Computed values

compound	system	functional	shortest Cs-Ta distance [Å]	deformation energy of the sheet [eV]
one Cs atom on free-standing monolayer 1H-TaS2 with O in place of one S of the upper face	at the transition state for passing through	rev-vdW-DF2	3.14	6.32